First-principles data

Ag2HgGeS2Se2 (Fmm2) was studied in optPBE-vdW (remark: doubtful: it includes the strain energy of another functional's geometry), where its formation enthalpy equals -0.21 eV/atom.
Within DFT (PBEsol), CdInPS (R3m) is found to have a formation enthalpy of -0.42 eV/atom.
Within HSE06 hybrid DFT, strontium ruthenium iron oxide (SrRuFeO₆) (P312) is found to have a formation enthalpy of -1.45 eV/atom.
Within vdW-DF2, SnSiGe2 (Pmc21) (remark: doubtful: it includes the strain energy of another functional's geometry) is found to have a formation enthalpy of 0.19 eV/atom.
A sheet of InSbS4 (P2/m) (1 layer) was studied in rev-vdW-DF2, where its formation enthalpy equals -0.29 eV/atom.
Within mBEEF, orthorhombic LaGaO3 (Pnma) (remark: doubtful: it includes the strain energy of another functional's geometry) is found to have a formation enthalpy of -2.96 eV/atom.
Within mBEEF, V₆Ga₂CN (C2/m) (remark: doubtful: it includes the strain energy of another functional's geometry) is found to have a formation enthalpy of -0.61 eV/atom.
Within DFT (PBEsol), K₄Ag₂SbBi (Amm2) is found to have a formation enthalpy of -0.34 eV/atom.
Within DFT (PBEsol), lanthanum yttrium gallium selenide (La₂Y₃GaSe₄) (Cm) is found to have a formation enthalpy of -1.67 eV/atom.
Within DFT-LDA, scandium indium nitride (Sc₇InN₈) (P4/mmm) (remark: doubtful: it includes the strain energy of another functional's geometry) is found to have a formation enthalpy of -2.01 eV/atom.
Within MACE-MPA-0 (machine-learned potential), magnesium iridium oxide (MgIrO₄) (P2₁/c) is found to have a formation enthalpy of -1.47 eV/atom.
Within MACE-MPA-0 (machine-learned potential), BaSr4O5 (C2/m) is found to have a formation enthalpy of -2.79 eV/atom.
Within HSE06 hybrid DFT, cobalt phosphoselenide (Pca2₁) is found to have a formation enthalpy of -0.48 eV/atom.
AlGa4NP4 (P1) was studied in HSE06 hybrid DFT, where its formation enthalpy equals -0.52 eV/atom.
V6TeSe (Pm-3) was studied in WC, where its formation enthalpy equals -0.16 eV/atom.
Ta₂CrMn₃ intermetallic (R3̄m) was studied in SevenNet-l3i5 (machine-learned potential), where its formation enthalpy equals -0.24 eV/atom.